Computed values

Pd3Ni3In14 [R3m], Co atom occupying a Ni lattice site (CoNi), 1 out of 6 by DFT-PBEsol → DOS near EF (about ±0.4 eV) 0.314 states/eV per atom
rubidium pentafluoroantimonate [Cmcm], Pb atom occupying a Sb lattice site (PbSb), 1 out of 4 by DFT-r2SCAN → net magnetic moment of the simulation cell (spin only) 1 μB, highest spin magnetic moment among all atomic sites 0.161 μB
Sc2MnRh3 [Cmmm] by r2SCAN+rVV10 → total magnetic moment per atom 0.76 Bohr magnetons per atom
Zr2IBr5 [Amm2] by rVV10 → DOS near EF (about ±0.4 eV) 0.650 states/eV per atom
Ba3Zn2Ge4, film, in (110) orientation,, ≈8-Å-thick layer with the outermost Zn substituted by Mg, indices in the ordered crystal's lattice basis by DFT-HSE06 → workfunction 2.76 eV
Cs2Pt3Te4 [Fmmm], neutral Pt-site vacancy (VPt) (site 1 of 2), vs. pure elements, 36 atoms/cell by DFT-r2SCAN → formation enthalpy 1.75 eV
W3S7O2 [Cmmm] by vdW-DF2 → DOS near EF (about ±0.4 eV) 0.570 states/eV per atom
Hf3Zr2TaN6 [P3m1], C atom occupying a N lattice site (CN) (site 5 of 6), 1 out of 24 by r2SCAN+rVV10 → DOS near EF (about ±0.4 eV) 0.260 states/eV per atom
La2SbTe3 [P4/nmm], (100)-oriented surface, 8.8-Å-thick slab by DFT-r2SCAN → VBM depth below vacuum 4.76 eV
Ba2TeSeS2 [Pm] by HSE06+D3 → calculated energy band gap 1.33 eV
Hf4Se7S [Pm] by PET-OMat-S+D3(BJ) (machine-learned potential) → volume 24.3 Å3/atom
Al3N2P [Cmc21] by DFT (LDA) → calculated energy band gap 2.46 eV
ZrAl8B18 [C2/c], middle pair by MACE-MPA-0 (machine-learned potential) → pairwise interaction energy ΔE_int (positive = repulsive) 0.152 eV
ordered CdSe0.2Te0.8 [I-4m2], As atom occupying a Te lattice site (AsTe) (site 2 of 2), 1 out of 12 by DFT-r2SCAN → substitution energy E_sub 1.71 eV
MgTi5Ni6 [Immm] by DFT-r2SCAN → DOS near EF (about ±0.4 eV) 0.939 states/eV per atom
Co5Rh2Ni [Cm] by DFT-HSE06 → DOS near EF (about ±0.4 eV) 0.431 states/eV per atom, spin polarisation near the Fermi level -41.51 %, highest spin magnetic moment among all atomic sites 2.142 μB
Zr8C3N5 [Cm], neutral N vacancy (site 4 of 5), 48-atom cell by DFT (LDA) (remark: doubtful) → DOS near EF (about ±0.4 eV) 0.264 states/eV per atom
VAgAl2 [P4/mmm], (110)-oriented surface, 7.8-Å-thick slab by r2SCAN+D3(BJ)-ATM → calculated energy band gap 0.00 eV
MgAu2AgAl2 [P-3m1], (10-10)-oriented surface, 3.9-Å-thick slab by N12 → DOS near EF (about ±0.2 eV) 0.350 states/eV per atom
V3SiC [Pnma], neutral C-site vacancy (v_{C}), 40-atom supercell by DFT-PBEsol → DOS near EF (about ±0.4 eV) 0.653 states/eV per atom
Ag2RhCl6 [R-3], neutral O interstitial, 36-atom cell by r2SCAN+D3(BJ) → greatest distance moved by any host atom 0.888 Å
Sn2As2Se5 [P-3m1], Br substituting for Se (next to 3 As), 1 in 20 by rVV10 (remark: doubtful) → substitution energy E_sub -0.27 eV
CoNi2Sn4 [C2/m], (110) surface, 3.8 Å film by DFT-PBEsol → workfunction 4.56 eV
Sr3Li2AuSn3 [R32] by r2SCAN+SOC → formation energy from the elements -0.66 eV per atom
ordered Sc0.875Al0.125N [P2/m], neutral N-site vacancy (VN) (site 1 of 4), vs. pure elements, 32 atoms/cell by SevenNet-0 (machine-learned potential) → formation enthalpy 3.43 eV
Ta13W3 [Amm2] by mBEEF → DOS near EF (about ±0.4 eV) 1.133 states/eV per atom
Mo7RuN8 [P3m1], C atom occupying a N lattice site (CN) (site 4 of 4), 1 out of 16 by DFT-PBEsol → DOS near EF (about ±0.4 eV) 0.415 states/eV per atom
sinoite (disilicon dinitride oxide), H atom occupying an O lattice site (HO), 1 out of 12 by DFT-HSE06 → substitution energy E_sub 6.91 eV
KMg2Cd2As3 [R-3m], (11-20)-oriented surface, 4.4-Å-thick slab by DFT-PBEsol → VBM depth below vacuum 4.33 eV
La2WN4 [Fddd], (001) surface, 16.4 Å film by DFT-r2SCAN → surface energy per unit area 1.03 J m⁻²
MoPt6Ni5 [Immm], (001)-oriented surface, 5.7-Å-thick slab by DFT-r2SCAN → DOS near EF (about ±0.2 eV) 0.853 states/eV per atom, spin polarisation near the Fermi level -53.37 %, highest spin magnetic moment among all atomic sites 0.917 μB
CaF2-type nickel disilicide, Cu atom occupying a Si lattice site (CuSi), 1 out of 32 by DFT-PBEsol (remark: doubtful) → DOS near EF (about ±0.4 eV) 0.287 states/eV per atom